Li5PS4Cl2 in Amm2 | r2SCAN | mean Bader charge (Li): 0.90 e | mean Bader charge (P): 1.55 e | mean Bader charge (S): -1.06 e | mean Bader charge (Cl): -0.92 e